Calculated properties

Crystal & Symmetry & Functional & Result \\
\hline
Fe₄NiO₈Zn & R3m, rhombohedral & r2SCAN+U & nearest neighbours (Ni–O) 1.97 Å; nearest neighbours (Zn–O) 1.97 Å; nearest neighbours (Fe–O) 2.02 Å \\
Fe₁₃Ge₃ & Pm3̄m, cubic & r2SCAN & nearest neighbours (Fe–Fe) 2.46 Å; nearest neighbours (Fe–Ge) 2.52 Å \\
CdTeO3 & P21/c & r2SCAN & nearest neighbours (Te–O) 1.87 Å; nearest neighbours (Cd–O) 2.21 Å \\
I₃La₂N & C2/m, monoclinic & r2SCAN+rVV10 & nearest neighbours (La–N) 2.36 Å; nearest neighbours (La–I) 3.25 Å \\
LiCuF4 & C2/m & r2SCAN & nearest neighbours (Cu–F) 1.76 Å; nearest neighbours (Li–F) 1.99 Å \\
Mg₃Sn₂ & R3̄c, rhombohedral & r2SCAN & nearest neighbours (Mg–Sn) 2.91 Å \\
AgZnF4 & P21/c & r2SCAN & nearest neighbours (Zn–F) 1.97 Å; nearest neighbours (Ag–F) 2.05 Å \\
PtRh₉V₂ & P4/mmm, tetragonal & r2SCAN & nearest neighbours (V–Rh) 2.61 Å; nearest neighbours (Rh–Rh) 2.65 Å; nearest neighbours (Rh–Pt) 2.68 Å \\
Sr2MgAl & P4/mmm & r2SCAN & nearest neighbours (Sr–Al) 3.43 Å; nearest neighbours (Sr–Mg) 3.62 Å \\
Co₂SiZn & Fm3̄m, cubic & r2SCAN & nearest neighbours (Co–Si) 2.41 Å; nearest neighbours (Co–Zn) 2.41 Å \\
Ni₂Sn₂Zr & P4/nmm, tetragonal & r2SCAN & nearest neighbours (Ni–Sn) 2.39 Å; nearest neighbours (Zr–Sn) 3.10 Å \\
HfMoN & P4/nmm, tetragonal & r2SCAN & nearest neighbours (Mo–N) 2.22 Å; nearest neighbours (Hf–N) 2.25 Å \\
C₃H₆N₁₀O₂ & Pc, monoclinic & r2SCAN+rVV10 & nearest neighbours (H–N) 1.01 Å; nearest neighbours (N–N) 1.13 Å; nearest neighbours (O–N) 1.24 Å; nearest neighbours (C–N) 1.33 Å \\
Al₄Pd₃Y₂Zn & P4̄m2, tetragonal & r2SCAN & nearest neighbours (Pd–Al) 2.45 Å; nearest neighbours (Zn–Al) 2.52 Å; nearest neighbours (Y–Al) 3.19 Å \\
Co₃HSi & Pm3̄m, cubic & r2SCAN & nearest neighbours (Co–H) 1.75 Å; nearest neighbours (Co–Si) 2.47 Å \\
Cs3Ce2NpTe6 & C2/m & r2SCAN+rVV10 & nearest neighbours (Np–Te) 3.19 Å; nearest neighbours (Ce–Te) 3.21 Å; nearest neighbours (Cs–Te) 3.80 Å \\